C interstitial impurity inside a free-standing octahedral (1T) SnS₂ monolayer by rev-vdW-DF2 (remark: such values missed their lab check) → ε(2+/1+) − Ev 0.37 eV, Ec − ε(2+/1+) 1.12 eV, (+2/+1) transition level referenced to vacuum -6.58 eV
removal of one neutral fluorine atom from gaseous SbF₂Cl⁻ to leave SbFCl⁻ by ωB97M-V//ωB97X-D3(BJ) (remark: not checked against measurements; a ground state's spin is unsure) → energy change on dissociation at 0 K 4.55 eV
freestanding Hf₀.₅Zr₀.₅O₂ membrane with (101) faces and 4 cation layers, derived from the polar oIII polymorph (Pca2_1), polar axis: c, ordering: alternate Hf and Zr planes, adsorbates: none by PBEsol on r2SCAN+rVV10 geometries (remark: not checked against measurements) → relative energy of the parent bulk polymorph, referenced to bulk monoclinic P21/c 55.2 meV per cation, vacuum level difference between the polar faces (positive minus negative) -0.87 eV
gaseous GaMe(NMe2)2, name: bis(dimethylamido)(methyl)gallium by ωB97M-V//ωB97X-D3(BJ) → E(cation, optimized) − E(cation, neutral geometry) -0.33 eV
CH₃CHC adsorbed on C49 TiSi₂(021) with Si termination (a < c < b setting) by rev-vdW-DF2 → net Bader charge of the adsorbate -2.10 e, ΔΦ (after minus before adsorption) at one adsorbate per 1.36 nm² -0.26 eV, top harmonic vibrational frequency of the adsorbed species 3005 1/cm
LuTl3 in Pm-3m, r2SCAN structure by r2SCAN with spin–orbit coupling + Boltzmann transport with a constant mean free path (remark: the same calculation in r2SCAN missed its lab check) → effective carrier density derived from the magnitude of the averaged Hall coefficient at 295 K 51.7 ×10²² cm⁻³, Hall mobility per nanometre of carrier mean free path (T = 295 K) 0.0986 cm²/Vs
alpha-Al₂O₃ in #167, carbon-on-oxygen substitution, charge -2, atom: Al with 3 O at 1.79 to 1.85 Å and 1 C at 1.98 Å, part of the defect by r2SCAN → Al Bader charge q (ground state) 2.44 e, Bader charge difference Δq of Al (defective minus pristine crystal) -0.07 e
α-cristobalite SiO2(101) with 4.9 Si-CH3 per nm², O atom (in O2; bonded to O, and to C of the surface) of reacted O2 (turned into CH3O2 (with CH3 from the slab, on Si)), coverage 0.61 per nm² by HSE06 ΔSCF on r2SCAN+rVV10 geometries (remark: not checked against measurements; other products may be lower; less sure, as electrons probably drifted into a level that the hole pulls down) → O 1s CLS relative to O coordinated to 2 H in an isolated H₂O molecule -0.97 eV
gas-phase EI fragmentation CFCl₂Br + e⁻ → [CFCl₂]⁺ + Br + 2e⁻ by ωB97M-V//ωB97X-D3(BJ) → thermochemical threshold Eth(0 K) 10.58 eV
m-phase HfO₂ (P21/c) containing aluminum at 3.12% and vanadium at 3.12% of all cations, zero pressure, one Hf₃₀AlVO₆₄ SQS by LDA (remark: not checked against measurements) → average high-frequency dielectric constant ε∞ 5.14
gas-phase ion-pair formation e⁻ + SiH3(CH2tBu) → SiH3⁻ + CH2tBu⁺ (rearranged) + e⁻ by CCSD(T)//ωB97X-D3(BJ) (remark: not checked against measurements) → thermochemical threshold Eth(0 K) 8.85 eV
regular Al-O bond near the interface of Al2O3 on Al0.25Ga0.75N(0001), 1.6 Å into the amorphous Al2O3 from interface 1, the Ga face, (0001), of Al0.25Ga0.75N against Al2O3, total charge 0, reaction: Al-O + H2 → Al-H + H-O by r2SCAN+rVV10 + transition-state theory with a kT/h prefactor (remark: one path at one site in one model; not checked against measurements) → lg(kf/s⁻¹), ZPE-corrected, at 125 °C 8.3, lg(kf/s⁻¹), ZPE-corrected, at 400 °C 10.4